Calculated properties

I41/amd Sn(110) on Fm-3m ZrN(100) was studied in r2SCAN+rVV10, where its ideal work of separation (W$_{sep}$) equals 1.40 J/m2, its shortest nearest-neighbour distance across the interface equals 2.73 angstrom and its contact potential difference Φ(Sn) − Φ(ZrN) equals 2.37 eV.